{"compound": "orthorhombic Hf3Pd4Bi2Sb2", "space_group": "Fmm2, No. 42", "system": "neutral palladium vacancy (V_{Pd}), 33-atom cell, chemical potentials of the pure elements", "method": "r²SCAN+SOC", "remark": "doubtful: it includes the strain energy of another functional's geometry", "ΔEf [eV]": 1.87}
{"compound": "tetragonal NbRhPtPd", "space_group": "I-4m2, No. 119", "system": "neutral rhodium vacancy (V_{Rh}), 32-atom cell, chemical potentials of the pure elements", "method": "r²SCAN+SOC", "ΔEf [eV]": 2.03}
{"compound": "orthorhombic VRuFePt", "space_group": "Pmmm, No. 47", "system": "neutral iron on the ruthenium site (Fe_{Ru}), 32-atom cell, chemical potentials of the pure elements", "method": "r²SCAN+rVV10", "remark": "doubtful: it includes the strain energy of another functional's geometry", "ΔEf [eV]": -0.01}
{"compound": "monoclinic Sn7Si5", "space_group": "Pm, No. 6", "system": "neutral tin vacancy (V_{Sn}) (site 7 of 7), Si-rich case, periodic cell with 24 atoms", "method": "optB86b-vdW", "remark": "doubtful: it includes the strain energy of another functional's geometry", "ΔEf [eV]": 2.43}
{"compound": "monoclinic barium triselenide (BaSe3)", "space_group": "Pc, No. 7", "system": "neutral selenium vacancy (V_{Se}) (site 2 of 3), Se-rich case, periodic cell with 32 atoms", "method": "GGA-PBEsol", "ΔEf [eV]": 0.58}
{"compound": "tetragonal Ti2MoAl5", "space_group": "P4/mmm, No. 123", "system": "neutral titanium on the aluminum site (Ti_{Al}) (next to 8 Al and 4 Mo), 32-atom cell, chemical potentials of the pure elements", "method": "GGA-PBEsol", "ΔEf [eV]": -0.46}
{"compound": "SnSi3Ge4", "space_group": "Pm", "system": "neutral Sn vacancy (site 2 of 2), 32-atom cell, from the pure elements", "method": "SCAN+rVV10", "remark": "doubtful: it includes the strain energy of another functional's geometry", "ΔEf [eV]": 2.15}
{"compound": "Si7C", "space_group": "I-42m", "system": "neutral Si vacancy (site 2 of 3), 32-atom cell, Si-rich", "method": "DFT-LDA", "remark": "doubtful: it includes the strain energy of another functional's geometry", "ΔEf [eV]": 3.45}
{"compound": "Sr2Ir3PtGa4", "space_group": "P-4m2", "system": "neutral Pt-on-Ir antisite (4-fold site), 30-atom cell, from the pure elements", "method": "PET-MAD-S 1.6 (machine-learned potential)", "ΔEf [eV]": -0.63}
{"compound": "monoclinic AgZnGaSe3", "space_group": "Cm, No. 8", "system": "neutral zinc on the gallium site (Zn_{Ga}), 36-atom cell, chemical potentials of the pure elements", "method": "GGA-PBEsol", "ΔEf [eV]": 0.30}
{"compound": "monoclinic Zr5C4N", "space_group": "C2/m, No. 12", "system": "neutral zirconium vacancy (V_{Zr}) (site 1 of 3), 30-atom cell, chemical potentials of the pure elements", "method": "PET-MAD-S 1.6 (machine-learned potential)", "ΔEf [eV]": 9.02}
{"compound": "cubic NaSr4B3N6", "space_group": "Im-3m, No. 229", "system": "neutral boron interstitial (B_{i}), 28-atom cell, chemical potentials of the pure elements", "method": "r²SCAN", "ΔEf [eV]": 3.51}